Relaxed structures from a DFT study of interstitial Au in HfZrO4 (P-1)

They can include metastable forms and reference structures, such as a clean host or a free molecule. Learned potentials proposed many of the starting structures, and made any amorphous part.

A periodic cell (AuHf12O48Zr12, net moment 1 μB), relaxed in HSE06 with forces of up to 0.19 eV/Å left:
73
Lattice="-6.0065 5.1987 -5.2178 -6.0416 -5.2094 -5.2139 -3.3502 0.0228 10.493" pbc="T T T"
O -8.546 -0.839 -7.036
Zr -10.291 0.199 -6.719
Hf -7.419 -2.392 -6.342
Hf -7.267 2.839 -6.183
O -9.027 1.682 -5.937
O -10.92 -1.249 -5.296
O -6.357 -3.941 -5.129
O -11.391 1.277 -5.082
O -6.221 1.274 -5.034
O -8.111 -1.731 -4.384
O -8.064 3.45 -4.333
Hf -4.91 -2.751 -4.235
Hf -9.826 -2.807 -4.079
Hf -9.825 2.381 -4.095
Zr -6.951 -0.192 -3.665
Zr -12.037 -0.208 -3.646
O -8.649 0.887 -3.353
O -10.469 -1.339 -2.685
O -5.373 -1.321 -2.731
O -5.339 3.824 -2.656
O -5.855 -3.832 -2.487
O -10.956 1.368 -2.455
O -5.822 1.34 -2.449
O -7.664 -0.862 -1.764
O -12.745 -0.856 -1.709
O -7.626 4.345 -1.746
O -2.424 -0.724 -1.624
Zr -9.374 0.226 -1.466
Zr -4.226 0.24 -1.476
Zr -14.481 0.226 -1.448
Hf -6.481 -2.375 -1.073
Hf -6.451 2.812 -1.039
O -8.19 -3.478 -0.773
O -3.103 1.81 -0.78
O -8.178 1.747 -0.747
O -10.026 -1.308 -0.088
O -4.884 -1.276 -0.102
O -5.354 1.282 0.149
O -10.46 1.205 0.153
O -7.218 -1.72 0.795
O -12.288 -1.829 0.879
O -7.184 3.487 0.863
Hf -8.924 -2.827 1.128
Hf -8.898 2.405 1.167
Zr -11.159 -0.321 1.527
Zr -6.017 -0.22 1.518
Zr -0.884 -0.216 1.573
O -13.134 0.596 1.69
O -7.685 0.899 1.84
O -2.612 0.871 1.829
O -7.726 -4.302 1.875
Au -11.859 2.322 2.032
O -9.597 -1.35 2.514
O -4.433 -1.332 2.533
O -9.44 3.931 2.605
O -10.055 -3.833 2.774
O -4.912 1.341 2.769
O -9.875 1.352 2.859
O -6.787 -0.943 3.31
Zr -3.342 0.217 3.747
Zr -8.408 0.215 3.766
Hf -5.592 -2.332 4.152
Hf -5.55 2.792 4.164
O -7.317 -3.418 4.49
O -7.26 1.709 4.506
O -9.242 -1.249 5.118
O -4.034 -1.297 5.17
O -9.068 3.975 5.24
O -4.44 1.244 5.383
O -6.602 -1.31 5.798
Hf -8.02 2.382 6.422
Zr -5.116 -0.195 6.851
O -6.814 0.941 7.179

A periodic cell (AuHf12O48Zr12, charge -1), relaxed in HSE06:
73
Lattice="-6.0065 5.1987 -5.2178 -6.0416 -5.2094 -5.2139 -3.3502 0.0228 10.493" pbc="T T T"
O -8.54 -0.865 -7.039
Zr -10.277 0.19 -6.743
Hf -7.412 -2.419 -6.359
Hf -7.269 2.825 -6.237
O -9.021 1.667 -5.959
O -10.924 -1.257 -5.304
O -6.325 -3.938 -5.135
O -11.384 1.272 -5.091
O -6.205 1.271 -5.023
O -8.119 -1.732 -4.392
O -8.054 3.44 -4.357
Hf -9.819 -2.814 -4.091
Hf -9.811 2.376 -4.111
Zr -12.036 -0.212 -3.654
Zr -6.951 -0.196 -3.688
O -8.639 0.892 -3.361
O -5.36 -1.308 -2.75
O -10.467 -1.346 -2.701
O -5.346 3.812 -2.665
O -5.843 -3.833 -2.506
O -10.94 1.369 -2.459
O -5.825 1.336 -2.448
O -7.665 -0.887 -1.805
O -7.626 4.325 -1.773
O -12.735 -0.862 -1.721
O -2.407 -0.693 -1.6
Zr -14.486 0.218 -1.458
Zr -9.365 0.216 -1.478
Zr -4.213 0.241 -1.477
Hf -6.48 -2.386 -1.099
Hf -6.458 2.806 -1.04
O -8.172 -3.514 -0.79
O -3.103 1.813 -0.779
O -8.155 1.716 -0.739
O -10.018 -1.34 -0.11
O -4.882 -1.293 -0.125
O -10.405 1.143 0.142
O -5.344 1.277 0.135
O -7.249 -1.704 0.715
O -12.276 -1.842 0.867
O -7.194 3.494 0.854
Hf -8.929 -2.855 1.107
Hf -8.907 2.378 1.186
Zr -11.147 -0.342 1.527
Zr -6.018 -0.249 1.471
Zr -0.876 -0.223 1.546
O -13.129 0.548 1.701
O -2.601 0.867 1.811
O -7.702 -4.284 1.881
O -7.64 0.91 1.86
Au -11.825 2.299 1.959
O -9.599 -1.388 2.496
O -4.424 -1.326 2.51
O -9.405 3.92 2.608
O -10.045 -3.858 2.761
O -4.905 1.331 2.758
O -9.82 1.295 2.901
O -6.825 -1.077 3.157
Zr -3.341 0.199 3.732
Zr -8.315 0.159 3.805
Hf -5.606 -2.316 4.172
Hf -5.541 2.785 4.155
O -7.283 -3.441 4.511
O -7.246 1.713 4.502
O -9.274 -1.27 5.105
O -4.02 -1.316 5.143
O -9.067 3.964 5.222
O -4.43 1.219 5.364
O -6.731 -1.06 5.572
Hf -8.203 -2.695 6.241
Hf -8.02 2.381 6.418
Zr -5.185 -0.271 6.826
O -6.811 0.965 7.202

A periodic cell (AuHf12O48Zr12, charge -2, net moment 1 μB), relaxed in HSE06 with forces of up to 0.12 eV/Å left:
73
Lattice="-6.0065 5.1987 -5.2178 -6.0416 -5.2094 -5.2139 -3.3502 0.0228 10.493" pbc="T T T"
O -8.497 -0.819 -6.978
Zr -10.2 0.276 -6.799
Hf -7.537 2.743 -6.375
Hf -7.358 -2.394 -6.316
O -9.023 1.533 -5.713
O -10.939 -1.241 -5.322
O -6.432 -3.886 -5.167
O -6.254 1.219 -5.065
O -11.434 1.31 -5.079
O -8.146 -1.708 -4.41
O -8.203 3.511 -4.426
Hf -9.851 -2.782 -4.132
Hf -9.844 2.362 -4.049
Zr -12.061 -0.209 -3.692
Zr -6.937 -0.247 -3.672
O -8.611 0.916 -3.277
O -5.383 -1.38 -2.711
O -10.471 -1.312 -2.702
O -5.431 3.731 -2.709
O -5.842 -3.885 -2.502
O -10.971 1.341 -2.452
O -5.839 1.29 -2.458
O -12.825 -0.927 -1.846
O -7.674 -0.889 -1.76
O -2.556 -0.855 -1.833
O -7.665 4.335 -1.822
Zr -9.372 0.238 -1.458
Zr -4.26 0.213 -1.505
Hf -6.471 -2.402 -1.079
Hf -6.463 2.832 -1.081
O -8.212 -3.447 -0.798
O -8.174 1.739 -0.761
O -3.104 1.781 -0.847
O -4.913 -1.266 -0.111
O -10.025 -1.231 -0.072
O -5.378 1.294 0.132
O -10.502 1.362 0.157
O -7.225 -1.716 0.834
Au -13.405 -0.2 0.787
O -7.215 3.518 0.787
O -12.138 -2.038 0.981
Hf -8.966 -2.785 1.109
Hf -8.915 2.427 1.112
Zr -6.046 -0.188 1.518
Zr -0.913 -0.219 1.454
Zr -11.046 -0.074 1.697
O -7.789 -4.316 1.788
O -7.729 0.911 1.815
O -2.631 0.9 1.78
O -12.439 1.693 2.393
O -9.633 3.891 2.45
O -4.475 -1.318 2.514
O -9.514 -1.328 2.583
O -10.135 -3.808 2.702
O -4.923 1.396 2.736
O -9.916 1.373 2.828
O -6.706 -0.756 3.419
Zr -8.566 -4.967 3.679
Zr -3.343 0.243 3.692
Zr -8.444 0.22 3.787
Hf -5.603 -2.332 4.129
Hf -5.558 2.831 4.181
O -7.408 -3.239 4.268
O -7.3 1.771 4.464
O -9.353 3.861 5.04
O -3.995 -1.236 5.096
O -9.159 -1.248 5.182
O -4.449 1.262 5.313
O -6.373 -1.576 5.924
Hf -7.987 -2.815 6.327
Hf -8.062 2.314 6.371
Zr -5.151 -0.188 6.724
O -6.94 0.806 7.058

A periodic cell (AuHf12O48Zr12, charge -3), relaxed in HSE06 with forces of up to 0.13 eV/Å left:
73
Lattice="-6.0065 5.1987 -5.2178 -6.0416 -5.2094 -5.2139 -3.3502 0.0228 10.493" pbc="T T T"
O -8.579 -0.932 -6.99
Zr -10.216 0.236 -6.652
Hf -7.332 -2.419 -6.333
Hf -7.31 2.835 -6.307
O -9.007 1.708 -5.919
O -10.835 -1.301 -5.285
O -6.263 -3.891 -5.091
O -11.338 1.283 -5.052
O -6.256 1.264 -5.09
O -8.076 -1.763 -4.386
O -8.073 3.49 -4.393
Hf -9.783 -2.895 -4.108
Hf -4.711 -2.884 -4.052
Hf -9.782 2.422 -4.096
Zr -6.919 -0.223 -3.707
Zr -11.705 -0.236 -3.625
O -8.637 0.854 -3.391
O -5.375 -1.363 -2.723
O -5.296 3.865 -2.7
O -10.288 -1.441 -2.611
O -5.8 1.355 -2.504
O -5.842 -3.893 -2.442
O -10.871 1.316 -2.426
O -2.54 -0.94 -1.873
O -12.655 -0.798 -1.801
O -7.574 -0.775 -1.762
O -7.619 4.311 -1.766
Zr -4.203 0.192 -1.571
Zr -14.359 0.323 -1.55
Zr -9.325 0.217 -1.418
Hf -6.529 -2.386 -1.072
Hf -6.419 2.801 -1.067
O -8.321 -3.285 -0.927
O -3.008 1.682 -0.797
O -8.165 1.771 -0.818
O -13.062 1.221 -0.223
O -4.877 -1.287 -0.149
O -10.042 -1.275 -0.044
O -5.312 1.231 0.07
O -10.418 1.207 0.191
O -12.388 -1.667 0.839
O -7.216 -1.681 0.763
O -6.994 3.207 0.902
Hf -8.935 2.39 1.089
Hf -8.927 -2.767 1.153
Zr -6.027 -0.191 1.499
Zr -0.875 -0.218 1.547
Zr -11.208 -0.177 1.562
O -7.826 0.81 1.772
O -2.607 0.826 1.812
O -12.786 1.033 2.142
O -4.509 -1.338 2.419
O -9.677 -1.282 2.535
O -9.583 3.785 2.577
O -10.153 -3.866 2.742
O -4.981 1.359 2.661
O -10.068 1.357 2.796
O -7.688 -3.077 2.9
O -6.725 -0.712 3.458
Zr -8.491 0.248 3.725
Zr -3.467 0.16 3.758
Hf -5.937 -2.504 4.093
Hf -5.542 2.815 4.131
O -7.377 1.85 4.383
O -4.29 -1.452 4.975
O -9.139 -1.255 5.124
O -9.133 3.987 5.18
O -4.723 1.319 5.276
O -6.489 -1.687 5.985
Au -2.124 -0.005 6.107
Hf -8.023 2.423 6.337
Zr -5.067 -0.23 6.666
O -6.859 0.899 7.032

A periodic cell (AuHf12O48Zr12, charge -3, net moment 2 μB), relaxed in HSE06:
73
Lattice="-6.0065 5.1987 -5.2178 -6.0416 -5.2094 -5.2139 -3.3502 0.0228 10.493" pbc="T T T"
O -8.565 -0.859 -7.025
Zr -10.27 0.199 -6.703
Hf -7.604 -2.511 -6.371
Hf -7.321 2.788 -6.303
O -9.123 1.77 -6.041
O -10.914 -1.292 -5.308
O -6.426 1.292 -5.168
O -11.382 1.265 -5.051
O -6.251 -4.029 -5.041
O -8.212 -1.721 -4.428
O -8.119 3.494 -4.393
Hf -9.809 2.397 -4.101
Hf -9.835 -2.871 -4.019
Zr -6.859 -0.263 -3.752
Zr -12.051 -0.216 -3.667
O -8.628 0.885 -3.409
O -10.487 -1.351 -2.679
O -5.36 3.82 -2.685
O -5.41 -1.513 -2.641
O -5.841 1.317 -2.462
O -10.931 1.377 -2.451
O -5.853 -3.933 -2.427
O -7.667 -0.911 -1.807
O -12.707 -0.774 -1.761
O -2.444 -0.837 -1.769
O -7.65 4.283 -1.73
Zr -4.161 0.255 -1.58
Zr -9.338 0.218 -1.514
Zr -14.461 0.194 -1.401
Hf -6.434 2.782 -1.051
Hf -6.461 -2.393 -1.045
O -8.166 1.721 -0.763
O -8.155 -3.498 -0.712
O -2.946 1.425 -0.408
O -10.008 -1.257 -0.107
O -4.901 -1.255 -0.062
O -10.455 1.241 0.118
O -5.39 1.303 0.172
O -12.382 -1.613 0.732
O -7.215 -1.702 0.816
O -7.177 3.457 0.872
Hf -8.913 -2.787 1.147
Hf -8.921 2.38 1.144
Zr -11.167 -0.2 1.52
Zr -0.902 -0.252 1.573
Zr -6.018 -0.225 1.558
O -7.735 -4.326 1.84
O -7.758 0.849 1.817
O -12.969 0.773 1.854
O -2.559 0.923 2.015
O -9.652 -1.321 2.455
O -4.431 -1.324 2.558
O -9.435 3.817 2.621
O -10.124 1.365 2.714
O -9.91 -3.838 2.848
O -4.936 1.319 2.799
O -6.811 -0.961 3.384
Zr -8.558 0.191 3.716
Zr -3.332 0.228 3.805
Hf -5.573 -2.374 4.229
Hf -5.583 2.842 4.154
O -7.396 1.95 4.275
O -7.298 -3.466 4.477
O -9.361 -1.429 5.025
O -3.948 -1.264 5.193
O -9.128 3.926 5.213
O -4.422 1.366 5.4
Au -7.347 -0.138 6.056
O -6.137 -2.074 6.219
Hf -8.074 -2.883 6.377
Hf -7.963 2.385 6.359
Zr -4.964 -0.121 6.912
O -6.45 1.775 7.732

A periodic cell (AuHf12O48Zr12, charge +3), relaxed in DD-RSH-CAM with forces of up to 0.22 eV/Å left:
73
Lattice="-6.0065 5.1987 -5.2178 -6.0416 -5.2094 -5.2139 -3.3502 0.0228 10.493" pbc="T T T"
O -8.612 -0.873 -7.072
Zr -10.368 0.087 -6.706
Hf -7.473 -2.386 -6.365
O -8.965 1.7 -6.069
O -10.967 -1.3 -5.297
O -6.407 -3.983 -5.178
O -11.316 1.262 -5.112
O -6.17 1.268 -5.026
O -8.134 -1.739 -4.438
O -8.049 3.442 -4.415
Hf -5.035 -2.803 -4.315
Hf -9.846 -2.826 -4.084
Hf -9.834 2.429 -4.093
Zr -12.057 -0.216 -3.668
Zr -6.996 -0.21 -3.68
O -8.665 0.905 -3.411
O -5.442 -1.348 -2.766
O -10.497 -1.337 -2.703
O -5.336 3.859 -2.669
Au -3.027 -2.603 -2.602
O -5.852 -3.877 -2.525
O -10.952 1.362 -2.45
O -5.8 1.346 -2.447
O -12.783 -0.861 -1.776
O -7.694 -0.872 -1.805
O -2.499 -0.924 -1.759
O -7.665 4.306 -1.787
Zr -14.467 0.239 -1.505
Zr -9.383 0.223 -1.49
Zr -4.316 0.258 -1.475
Hf -6.504 -2.382 -1.086
Hf -6.51 2.792 -1.036
O -8.184 -3.483 -0.765
O -3.1 1.711 -0.792
O -8.218 1.721 -0.735
O -4.883 -1.286 -0.133
O -10.031 -1.244 -0.09
O -10.526 1.3 0.204
O -5.38 1.259 0.16
O -7.192 -1.706 0.805
O -7.226 3.498 0.834
O -12.311 -1.696 0.863
Hf -8.9 -2.777 1.106
Hf -8.906 2.397 1.156
Zr -11.094 -0.243 1.546
Zr -6.027 -0.209 1.561
Zr -0.943 -0.224 1.575
O -12.911 0.939 1.831
O -2.628 0.874 1.845
O -7.744 -4.291 1.858
O -7.715 0.887 1.876
O -9.61 -1.332 2.517
O -4.457 -1.347 2.521
O -9.558 3.892 2.595
O -10.074 -3.844 2.739
O -9.967 1.362 2.837
O -4.913 1.352 2.774
O -6.746 -0.892 3.481
Zr -3.353 0.231 3.738
Zr -8.413 0.224 3.751
Hf -5.576 -2.415 4.163
Hf -5.564 2.84 4.155
Hf -10.375 2.817 4.386
O -7.36 -3.429 4.487
O -7.275 1.751 4.511
O -9.24 -1.254 5.097
O -4.095 -1.248 5.181
O -9.003 3.997 5.248
O -4.443 1.314 5.368
O -6.445 -1.685 6.14
Hf -7.937 2.4 6.436
Zr -5.041 -0.073 6.776
O -6.797 0.888 7.143

A periodic cell (AuHf12O48Zr12, charge +2, net moment 1 μB), relaxed in DD-RSH-CAM with forces of up to 0.14 eV/Å left:
73
Lattice="-6.0065 5.1987 -5.2178 -6.0416 -5.2094 -5.2139 -3.3502 0.0228 10.493" pbc="T T T"
O -8.608 -0.883 -7.079
Zr -10.342 0.123 -6.713
Hf -7.462 -2.384 -6.368
Hf -7.083 2.789 -6.102
O -8.949 1.622 -5.944
O -10.961 -1.284 -5.303
O -6.386 -3.97 -5.171
O -11.345 1.263 -5.105
O -6.172 1.273 -5.021
O -8.134 -1.723 -4.436
O -8.049 3.452 -4.383
Hf -9.841 -2.817 -4.084
Hf -9.826 2.398 -4.097
Zr -12.061 -0.216 -3.665
Zr -6.984 -0.21 -3.672
O -8.644 0.912 -3.355
O -5.432 -1.342 -2.772
O -10.499 -1.335 -2.702
O -5.339 3.851 -2.668
Au -3.026 -2.604 -2.603
O -5.852 -3.868 -2.517
O -10.952 1.358 -2.452
O -5.792 1.345 -2.439
O -12.792 -0.869 -1.773
O -7.693 -0.878 -1.798
O -7.656 4.316 -1.778
O -2.45 -0.838 -1.711
Zr -14.484 0.23 -1.508
Zr -9.382 0.23 -1.478
Zr -4.278 0.251 -1.469
Hf -6.496 -2.382 -1.088
Hf -6.497 2.798 -1.038
O -8.191 -3.478 -0.767
O -3.102 1.741 -0.786
O -8.207 1.722 -0.727
O -10.041 -1.251 -0.09
O -4.883 -1.286 -0.133
O -10.526 1.3 0.203
O -5.369 1.265 0.161
O -7.203 -1.707 0.797
O -7.219 3.493 0.837
O -12.308 -1.726 0.856
Hf -8.913 -2.784 1.109
Hf -8.914 2.397 1.159
Zr -11.132 -0.237 1.54
Zr -6.027 -0.216 1.548
Zr -0.925 -0.215 1.578
O -7.753 -4.301 1.848
O -12.96 0.852 1.781
O -2.618 0.883 1.843
O -7.716 0.893 1.868
O -9.617 -1.33 2.51
O -4.457 -1.344 2.523
O -9.558 3.883 2.587
O -10.071 -3.837 2.738
O -9.978 1.356 2.843
O -4.911 1.35 2.773
O -6.766 -0.899 3.425
Zr -8.425 0.224 3.743
Zr -3.348 0.23 3.736
Hf -5.584 -2.383 4.167
Hf -5.569 2.831 4.154
O -7.36 -3.438 4.454
O -7.276 1.737 4.507
O -9.238 -1.259 5.091
O -4.065 -1.249 5.175
O -9.024 3.984 5.241
O -4.449 1.299 5.374
O -6.461 -1.607 6.014
Hf -8.327 -2.775 6.172
Hf -7.947 2.398 6.439
Zr -5.068 -0.109 6.784
O -6.802 0.898 7.15

A periodic cell (AuHf12O48Zr12, charge +1), relaxed in DD-RSH-CAM with forces of up to 0.11 eV/Å left:
73
Lattice="-6.0065 5.1987 -5.2178 -6.0416 -5.2094 -5.2139 -3.3502 0.0228 10.493" pbc="T T T"
O -8.559 -0.881 -7.059
Zr -10.275 0.189 -6.713
Hf -7.419 -2.391 -6.324
Hf -7.261 2.87 -6.126
O -9.026 1.707 -5.981
O -10.928 -1.261 -5.304
O -6.339 -3.939 -5.119
O -11.367 1.273 -5.077
O -6.224 1.278 -5.041
O -8.118 -1.715 -4.412
O -8.081 3.48 -4.343
Hf -4.898 -2.795 -4.213
Hf -9.821 -2.811 -4.087
Hf -9.826 2.387 -4.107
Zr -12.041 -0.208 -3.656
Zr -6.957 -0.203 -3.663
O -8.639 0.902 -3.355
O -10.489 -1.339 -2.699
O -5.384 -1.345 -2.734
O -5.35 3.826 -2.661
O -5.843 -3.849 -2.474
O -10.94 1.366 -2.454
O -5.792 1.325 -2.449
O -7.677 -0.886 -1.789
O -7.643 4.32 -1.764
O -12.769 -0.875 -1.743
O -2.448 -0.801 -1.704
Zr -14.466 0.23 -1.458
Zr -9.369 0.222 -1.476
Zr -4.219 0.223 -1.474
Hf -6.478 -2.374 -1.065
Hf -6.447 2.806 -1.047
O -3.076 1.757 -0.762
O -8.172 -3.494 -0.744
O -8.166 1.726 -0.737
O -10.046 -1.311 -0.1
O -4.899 -1.272 -0.102
O -10.457 1.207 0.155
O -5.351 1.28 0.161
O -12.315 -1.817 0.848
O -7.221 -1.689 0.799
O -7.192 3.504 0.835
Hf -8.902 -2.807 1.121
Hf -8.88 2.419 1.128
Zr -11.175 -0.348 1.506
Zr -6.029 -0.204 1.536
Zr -0.888 -0.205 1.593
O -13.088 0.644 1.74
O -7.718 -4.282 1.892
O -7.722 0.917 1.88
O -2.598 0.896 1.864
Au -11.765 2.354 2.027
O -9.61 -1.332 2.507
O -4.472 -1.331 2.521
O -9.483 3.935 2.588
O -10.043 -3.825 2.772
O -4.906 1.34 2.775
O -10.001 1.397 2.837
O -6.799 -0.906 3.382
Zr -8.452 0.231 3.748
Zr -3.329 0.224 3.744
Hf -5.591 -2.346 4.131
Hf -5.569 2.794 4.151
O -7.306 -3.433 4.506
O -7.278 1.695 4.51
O -9.212 -1.255 5.124
O -4.056 -1.284 5.159
O -9.077 3.98 5.245
O -4.429 1.267 5.385
O -6.52 -1.445 5.937
Hf -8.016 2.379 6.421
Zr -5.083 -0.119 6.837
O -6.8 0.94 7.171

A periodic cell (AuHf12O48Zr12, net moment 1 μB), relaxed in DD-RSH-CAM with forces of up to 0.12 eV/Å left:
73
Lattice="-6.0065 5.1987 -5.2178 -6.0416 -5.2094 -5.2139 -3.3502 0.0228 10.493" pbc="T T T"
O -8.559 -0.87 -7.054
Zr -10.283 0.194 -6.718
Hf -7.423 -2.395 -6.339
Hf -7.272 2.84 -6.181
O -9.021 1.666 -5.93
O -10.934 -1.253 -5.304
O -6.341 -3.934 -5.118
O -11.378 1.277 -5.073
O -6.213 1.279 -5.021
O -8.124 -1.707 -4.407
O -8.077 3.473 -4.356
Hf -9.818 -2.808 -4.081
Hf -9.82 2.384 -4.101
Zr -6.963 -0.19 -3.666
Zr -12.046 -0.207 -3.647
O -8.633 0.915 -3.329
O -10.486 -1.336 -2.696
O -5.392 -1.32 -2.743
O -5.356 3.827 -2.661
O -5.842 -3.836 -2.477
O -5.805 1.337 -2.439
O -10.939 1.366 -2.448
O -7.684 -0.888 -1.792
O -7.643 4.318 -1.771
O -12.763 -0.876 -1.735
O -2.439 -0.743 -1.652
Zr -9.369 0.228 -1.464
Zr -4.218 0.241 -1.47
Zr -14.478 0.227 -1.45
Hf -6.487 -2.375 -1.072
Hf -6.459 2.811 -1.037
O -3.085 1.784 -0.756
O -8.174 -3.504 -0.749
O -8.163 1.72 -0.72
O -10.041 -1.313 -0.097
O -4.9 -1.277 -0.112
O -10.445 1.198 0.167
O -5.342 1.287 0.158
O -7.237 -1.693 0.769
O -7.199 3.511 0.842
O -12.304 -1.81 0.855
Hf -8.917 -2.828 1.126
Hf -8.895 2.406 1.168
Zr -11.167 -0.331 1.522
Zr -6.025 -0.22 1.512
Zr -0.891 -0.215 1.573
O -13.115 0.609 1.721
O -7.711 -4.277 1.899
O -7.664 0.927 1.872
O -2.595 0.896 1.856
Au -11.847 2.33 2.028
O -9.615 -1.352 2.503
O -4.452 -1.326 2.523
O -9.449 3.942 2.6
O -10.041 -3.834 2.78
O -4.896 1.341 2.778
O -9.859 1.355 2.874
O -6.806 -0.965 3.286
Zr -3.335 0.216 3.747
Zr -8.399 0.215 3.77
Hf -5.6 -2.328 4.148
Hf -5.558 2.794 4.162
O -7.305 -3.434 4.511
O -7.25 1.688 4.528
O -9.243 -1.257 5.115
O -4.044 -1.298 5.157
O -9.081 3.973 5.232
O -4.428 1.246 5.389
O -6.601 -1.303 5.783
Hf -8.248 -2.729 6.258
Hf -8.016 2.385 6.425
Zr -5.124 -0.193 6.846
O -6.805 0.96 7.196

A periodic cell (AuHf12O48Zr12, charge -1), relaxed in DD-RSH-CAM with forces of up to 0.16 eV/Å left:
73
Lattice="-6.0065 5.1987 -5.2178 -6.0416 -5.2094 -5.2139 -3.3502 0.0228 10.493" pbc="T T T"
O -8.553 -0.894 -7.055
Zr -10.271 0.184 -6.742
Hf -7.408 -2.419 -6.355
Hf -7.275 2.825 -6.236
O -9.018 1.654 -5.951
O -10.937 -1.261 -5.311
O -6.313 -3.936 -5.126
O -11.369 1.273 -5.08
O -6.199 1.272 -5.011
O -8.132 -1.706 -4.414
O -8.07 3.46 -4.379
Hf -9.812 -2.813 -4.091
Hf -9.808 2.375 -4.11
Zr -12.041 -0.21 -3.654
Zr -6.955 -0.198 -3.688
O -8.621 0.915 -3.339
O -5.375 -1.309 -2.757
O -10.481 -1.342 -2.711
O -5.363 3.815 -2.671
O -5.831 -3.84 -2.497
O -5.809 1.332 -2.436
O -10.923 1.366 -2.447
O -7.681 -0.91 -1.829
O -7.645 4.3 -1.797
O -12.748 -0.876 -1.741
O -2.418 -0.708 -1.629
Zr -14.485 0.215 -1.457
Zr -9.36 0.215 -1.474
Zr -4.206 0.241 -1.474
Hf -6.485 -2.39 -1.101
Hf -6.463 2.806 -1.039
O -8.156 -3.54 -0.766
O -3.084 1.788 -0.759
O -8.141 1.692 -0.717
O -10.033 -1.348 -0.119
O -4.897 -1.294 -0.134
O -5.33 1.279 0.142
O -10.384 1.131 0.157
O -7.261 -1.682 0.696
O -12.291 -1.826 0.847
O -7.204 3.516 0.836
Hf -8.926 -2.856 1.107
Hf -8.898 2.379 1.186
Zr -11.155 -0.353 1.524
Zr -6.025 -0.245 1.464
Zr -0.881 -0.223 1.546
O -13.114 0.558 1.731
O -2.586 0.888 1.837
O -7.689 -4.266 1.904
O -7.622 0.931 1.887
Au -11.812 2.3 1.95
O -9.617 -1.388 2.483
O -4.444 -1.318 2.495
O -9.414 3.927 2.603
O -10.028 -3.858 2.77
O -4.889 1.333 2.766
O -9.802 1.303 2.913
O -6.841 -1.081 3.141
Zr -3.337 0.198 3.733
Zr -8.309 0.164 3.809
Hf -5.619 -2.308 4.158
Hf -5.548 2.785 4.152
O -7.274 -3.451 4.529
O -7.242 1.698 4.519
O -9.272 -1.269 5.098
O -4.034 -1.319 5.131
O -9.083 3.961 5.217
O -4.417 1.22 5.367
O -6.73 -1.054 5.56
Hf -8.203 -2.692 6.238
Hf -8.021 2.384 6.42
Zr -5.193 -0.26 6.819
O -6.809 0.977 7.212

A periodic cell (AuHf12O48Zr12, charge -2, net moment 1 μB), relaxed in DD-RSH-CAM with forces of up to 0.20 eV/Å left:
73
Lattice="-6.0065 5.1987 -5.2178 -6.0416 -5.2094 -5.2139 -3.3502 0.0228 10.493" pbc="T T T"
O -8.507 -0.833 -6.995
Zr -10.189 0.281 -6.787
Hf -7.547 2.742 -6.386
Hf -7.36 -2.394 -6.313
O -9.01 1.519 -5.699
O -10.951 -1.241 -5.33
O -6.428 -3.874 -5.159
O -6.24 1.212 -5.056
O -11.421 1.317 -5.065
O -8.22 3.532 -4.456
O -8.159 -1.688 -4.428
Hf -9.846 -2.783 -4.13
Hf -9.836 2.366 -4.047
Zr -12.068 -0.208 -3.688
Zr -6.944 -0.247 -3.674
O -8.596 0.939 -3.257
O -5.399 -1.376 -2.718
O -10.488 -1.31 -2.711
O -5.446 3.725 -2.723
O -5.824 -3.887 -2.486
O -10.953 1.343 -2.445
O -5.824 1.284 -2.45
O -12.837 -0.939 -1.852
O -2.568 -0.867 -1.853
O -7.693 -0.912 -1.787
O -7.681 4.313 -1.849
Zr -9.366 0.239 -1.458
Zr -4.253 0.216 -1.501
Hf -6.476 -2.401 -1.079
Hf -6.466 2.834 -1.087
O -8.195 -3.472 -0.775
O -3.093 1.764 -0.824
O -8.157 1.716 -0.737
O -4.928 -1.264 -0.121
O -10.03 -1.237 -0.086
O -5.367 1.299 0.142
O -10.489 1.364 0.163
O -7.24 -1.693 0.81
Au -13.413 -0.19 0.795
O -7.229 3.542 0.763
O -12.148 -2.033 0.957
Hf -8.963 -2.786 1.11
Hf -8.909 2.427 1.112
Zr -0.916 -0.222 1.447
Zr -6.053 -0.188 1.517
Zr -11.043 -0.076 1.692
O -7.775 -4.296 1.814
O -7.712 0.936 1.839
O -2.612 0.92 1.802
O -12.44 1.69 2.403
O -9.644 3.894 2.438
O -4.489 -1.314 2.506
O -9.526 -1.327 2.578
O -10.122 -3.811 2.71
O -4.906 1.391 2.746
O -9.912 1.368 2.83
O -6.726 -0.781 3.396
Zr -8.564 -4.965 3.684
Zr -3.335 0.243 3.693
Zr -8.442 0.219 3.783
Hf -5.605 -2.329 4.128
Hf -5.562 2.827 4.182
O -7.398 -3.245 4.29
O -7.288 1.741 4.48
O -9.364 3.86 5.026
O -4.008 -1.237 5.086
O -9.17 -1.248 5.175
O -4.437 1.262 5.322
O -6.379 -1.564 5.917
Hf -7.984 -2.809 6.332
Hf -8.059 2.304 6.371
Zr -5.155 -0.187 6.724
O -6.924 0.825 7.081
